Computed values

## trigonal Be2KH5 (space group P321)
r²SCAN results
mean atomic volume: 11.3 A^3/atom

## GdInF6 (space group P21/m)
r²SCAN results
computed bandgap energy: 5.39 eV

## tetragonal ZrS4 (space group P4/nbm)
HSEsol results
computed Eg (direct): 1.73 eV
crystallographic density Dx: 3.60 g/cc
decomposition energy (negative if stable): 98 meV/atom

## trigonal Na3AuN6 (space group P-3m1)
HSE06 results
computed Eg (direct): 1.44 eV

## orthorhombic Ag2CsBS3 (space group Pmmn)
r²SCAN results
crystallographic density Dx: 4.40 g/cc
decomposition energy (negative if stable): 24 meV/atom
cohesive energy: 3.69 eV atom⁻¹

## tetragonal PdF4 (space group I4_1/a)
r²SCAN results
crystallographic density Dx: 4.91 g/cc
decomposition energy (negative if stable): 94 meV/atom
cohesive energy: 2.79 eV atom⁻¹

## cubic RhMg7 (space group Im-3m)
r²SCAN results
heat of formation: -0.08 eV atom⁻¹

## orthorhombic Sn4TlCs3 (space group Cmcm)
PBE results
heat of formation: -0.25 eV atom⁻¹